Computed values

r2SCAN on HSE06 geometries predicts that the V_O-La_Al associate in alpha-aluminium oxide (charge +1, spin 1/2, about C1 symmetry, nucleus: Al with 5 O at 1.74 to 1.98 Å, 3.86 Å from the atom with the most spin) has a ²⁷Al quadrupolar coupling constant of 6.14 MHz and a Voronoi atomic spin population ρ of 0.062 electrons.